1. Y8IrGa2 (C2/m): r²SCAN ω_p 1.72 eV, rms band velocity at the Fermi level 2.21 ×10⁵ m/s, ρ_0 × λ 39.4 ×10⁻¹⁶ Ω m², minimum plasma frequency 1.60 eV, ħω_p (max) 1.89 eV, ρ × λ (best axis) 34.6 ×10⁻¹⁶ Ω m²
2. YHfNi2Al4 (Amm2): r²SCAN imaginary part of the interband dielectric function at 3 eV 12, imaginary part of the interband dielectric function at 5 eV 10
3. Rb2NaNp3S8 (Pc): r2SCAN+rVV10 electron effective mass for density of states calculations 4.5 m_e, N_c at room temperature 2.4e+20 per cm³, spacing of the two lowest conduction bands in the spin channel of the CBM 0.00 eV, energy of the opposite-spin conduction band minimum above the CBM 1.04 eV, effective hole mass 8.0 m_e, valence-band density-of-states effective mass 4.8 m_e
4. SrMnRhP2 (I-4m2): r²SCAN average spin moment per Mn atom including induced moments 2.93 μ_B